First-principles data

a-SiO2 with 4.1 surface OH sites per nm², band of the Si-O stretch of OH bonded to Si (mixed with the motion of the slab's own bonds; bend of OH bonded to Si; one mode per cell) at the reacting site after the step O-H* + O-SiCl3* → (O)2SiCl2* + HCl (earlier: SiCl4 binds at O-H and loses Cl as HCl), 1.5 nm² cell
functional: PBEsol
remark: such values missed their lab check in r2SCAN+rVV10; one small patch, and a learned potential made the glass; the product may have lower forms
harmonic wavenumber: 1014 cm-1

low-density non-crystalline InGaZnO4 (mass density 5.53 g/cm³), O atom (neighbours Ga at 1.86 Å (which has 4 O), In at 2.10 Å (5 O), In at 2.10 Å (4 O); 2.46 Å from the defect) at interstitial H (charge 0; as H on metal; nearest metals Zn at 1.8 Å, In at 2.2 Å, In at 3.0 Å, Zn at 3.1 Å and Zn at 3.3 Å)
functional: LAK on r2SCAN geometries
remark: a learned potential made the glass; the structure isn't a minimum in HSE06; this form is never the stable one in HSE06
isotropic ¹⁷O hyperfine coupling: -23.0 MHz
principal ¹⁷O hyperfine value (smallest in size): -14.1 MHz
principal ¹⁷O hyperfine value (middle in size): -14.3 MHz
principal ¹⁷O hyperfine value (largest in size): -40.5 MHz

H–Si(100)(2×1) with one Si–H bond per dimer atom, gain peak (mostly the twist of CH2 bonded to C and Si) in the infrared difference spectrum (after less before, reacting groups only, field normal to the surface, 20 cm-1 line width) of the step Si-H* + Si(nPr)(OMe)3 → Si-Si(nPr)(OMe)2* + MeOH, 1.2 nm² cell
functional: r2SCAN+rVV10
remark: not checked against measurements; this method's intensities are noisy on Si and Ge, and weak ones by twofold or more; the product may have lower forms
infrared intensity gained (per cell, as that of one line of the same height): 5.1 km/mol

a-In-Ga-Zn-O (In:Ga:Zn = 2:1:2) containing an H_i defect, Fermi level at the conduction band minimum, against ½H2
functional: HISS
remark: a learned potential made the glass; not checked against measurements; some of its traps are shallow in r2SCAN, and may ionise in a larger cell
standard deviation over sites of the formation energy (charge -1): 0.40 eV

dissociative electron attachment to gas-phase RuClBr yielding Br⁻ and RuCl
functional: ωB97M-V//ωB97X-D3(BJ)
remark: not checked against measurements
thermochemical threshold energy at 0 K: -0.06 eV

Al-terminated CsCl-type NiAl(100) with one adsorbed O atom per cell, 131 Å² surface cell
functional: LAK + Boltzmann transport
remark: the same calculation in r2SCAN missed its lab check on pure metals
diffuseness 1 - p of electron scattering (share of drift momentum lost, 0 if specular): 0.251
added resistivity times thickness per surface of a thick film: 2.83 μΩ cm nm
diffuse-scattering cross-section per defect: 30.1 Å²
rise in resistivity times thickness over the clean surface's, scaled to one defect per nm²: 3.40 μΩ cm nm

pristine molybdenum (110) substrate, C atom (bonded to 3 H and Si; one of 3 alike) of intact adsorbed SiMe3(NMe2), coverage 0.89 per nm²
functional: r2SCAN on r2SCAN+rVV10 geometries
remark: at best metastable, as a reacted form is lower
Bader charge of C (ground state): -0.79 e
Bader charge of C (with the core hole, counting its charge): -1.48 e
adsorbate's gain of Bader electrons with the core hole (which overstates the charge transfer): 0.43

monoclinic HfO2 in P21/c, Mn on Hf's site, charge 0, spin 3/2, about C1 symmetry, nucleus: Hf with 7 O at 2.05 to 2.27 Å, 3.29 Å from the atom with the most spin
functional: DD-PBE0 on HSE06 geometries
remark: hardly checked against measurements for such a metal; the isotropic part lacks core polarization
isotropic ¹⁷⁷Hf hyperfine coupling a: 4.69 MHz
axial ¹⁷⁷Hf hyperfine coupling b (A∥ = a + 2b): 0.33 MHz

Ru(0001) surface with a 1/4 ML p(2×2) oxygen adlayer in hcp hollow sites, C atom (bonded to 2 H and 2 C) of intact adsorbed EtCOOH, coverage 0.99 per nm²
functional: r2SCAN ΔSCF on r2SCAN+rVV10 geometries
remark: not checked against measurements
initial-state part of the C 1s shift (relative to C bonded to 2 H and 2 C in gaseous EtCOOH, after adding the adsorbate-free surface's work function): 1.00 eV

In at the Σ3 (111)[1-10] symmetric tilt grain boundary in fcc Cu, one solute atom per 0.66 nm²
functional: PBEsol
remark: only its sign in r2SCAN was checked against measurements
Rice-Wang change in the work of separation per solute atom (negative if embrittling) (solute at its most stable site on either fracture surface): -1.21 eV

Al vacancy on Al-terminated L12 Al3Lu(110), ideal cut, lowest-energy termination
functional: RPBE
remark: the same calculation in r2SCAN missed its lab check on pure metals' adatoms; a lower path may exist; this ideal face wouldn't be stable in equilibrium
migration barrier (across [001]): 1.43 eV
activation energy of diffusion, formation plus migration (across [001], stoichiometric crystal at 300 °C): 1.59 eV

W in Im-3m, free-standing 1.04 nm diameter [110] nanowire, 24 atoms per repeat
functional: r2SCAN
remark: magnetic here, unlike the bulk, perhaps spuriously
mean change in bond length on relaxing from the ideal cut: -2.5 %
largest distance between nuclei across the wire: 9.4 Å

reaction SiH2SiH2* → 2 SiH2* on Si-terminated tetragonal MoSi2(112)
functional: harmonic transition-state theory on r2SCAN+rVV10//rev-vdW-DF2
remark: the same calculation in rev-vdW-DF2 missed its lab check on barriers
log10 of the forward rate constant in s⁻¹ (200 °C): 2.1
log10 of the forward rate constant in s⁻¹ (300 °C): 3.8
log10 of the forward rate constant in s⁻¹ (400 °C): 5.1
log10 of the backward rate constant in s⁻¹ (300 °C, per site at unit coverages): 1.5

pair of neutral K atoms in vacuum, lowest electronic state found, relative to the separate atoms
functional: scalar-relativistic CCSD(T)
remark: not checked against measurements
interaction energy (1.8 Å apart): 7.592 eV
interaction energy (2 Å apart): 3.918 eV
interaction energy (2.2 Å apart): 2.039 eV
interaction energy (2.4 Å apart): 1.049 eV
interaction energy (2.6 Å apart): 0.485 eV
interaction energy (2.8 Å apart): 0.126 eV

Ruddlesden-Popper phase Ba2TiO4, (001) film at 0% biaxial strain, space group Fmm2, the ideal Ruddlesden-Popper cell's axes a ≤ b, single domain at 0 K and fixed strain
functional: r2SCAN+rVV10 with its own Born charges and ε∞
remark: this method missed its lab check; functionals disagree on whether it's polar; the cell is polar, so this may be a frozen ferroelectric's response
static permittivity along a: 102
static permittivity along b: 102
static permittivity along c: 19.2

adsorbate-free α-Al2O3(0001) surface, reaction Hf(NEtMe)4 → Hf(NEtMe)3* + NEtMe* (dissociative adsorption), 1.37 nm² cell
functional: r2SCAN+rVV10
remark: the saddle may be that of another motion
Bader charge of the reacting O atom at the transition state: -1.66 e
Bader charge of the reacting Al atom at the transition state: 2.56 e
Bader charge of the reacting Hf atom at the transition state: 2.56 e
Bader charge of the reacting N atom at the transition state: -1.42 e